Calculated properties

| Formula | Space group | Case | Method | Remark | Result |
|---|---|---|---|---|---|
| HfTiSe3Te | P2_1/m | - | r2SCAN+D3(BJ) | - | length of lattice vector a 6.424 Å; lattice constant b 3.697 Å; length of lattice vector c 12.60 Å |
| Ti3TaRu3Co | P4mm | neutral missing Ti atom (site 1 of 3), 32-atom cell | r2SCAN | - | density of states N(E) averaged over approximately EF ± 0.4 eV 0.445 states/eV per atom; spin polarization around the Fermi energy 37.92 %; net spin magnetisation per cell 5.438 μB; largest on-site spin moment 1.564 μB |
| RhTe6Br3 | R-3c | Se substituting for Br, 1 in 12 | HSE06+D3(BJ) | - | theoretical largest spacing between adjacent energy levels near the Fermi level 1.277 eV; theoretical electronic gap between occupied and empty levels 0.092 eV; net spin magnetisation per cell 1 μB; largest on-site spin moment 0.170 μB |
| PdPS (palladium phosphide sulfide) | P2_13 | (001) facet, 14.5 Å film | HSE06 | doubtful: it includes the strain energy of another functional's geometry | surface energy 0.25 J/m² |
| CuSnSbSe3 | P2_1/m | neutral missing Sb atom, 24-atom cell, from the pure elements | PET-OMat-S (machine-learned potential) | - | formation enthalpy 0.95 eV |
| BiAlO3(001) surface | Pcca | 14.7 Å film | HSE06 | - | theoretical bandgap 2.97 eV |
| SnZnO2 | Pm | (010) surface, 15.3 Å film | r2SCAN+rVV10 | - | CBM depth below vacuum 3.28 eV |
| SnSi6 | R3m | - | HSE06 | - | theoretical largest spacing between adjacent energy levels near the Fermi level 0.588 eV; theoretical electronic gap between occupied and empty levels 0.588 eV |